DFT results

A Zn atom (bonded to 5 O; to 4 O without the defect; 2.75 Å from the defect) at interstitial H (charge -1; as a hydroxyl; nearest metals Ga at 2.2 Å, Ga at 2.5 Å, Ga at 2.7 Å, Zn at 2.8 Å and In at 3.0 Å) in amorphous InGaZnO4 was studied in r2SCAN meta-GGA (remark: not checked against measurements; a learned potential made the glass; metals trap two of the electrons, and in HSE06 such forms are almost never as stable as charge +1; includes a lasting rearrangement of the glass; without the cell's charged background, about 0.2 eV higher per unit of positive charge; with the core hole its sign may differ), where its Zn 1s binding energy shift in the initial-state approximation, relative to the Zn mean in the pristine film equals -0.92 eV and its Zn 1s BE shift (initial state only, same atom, defective minus pristine) equals -0.63 eV.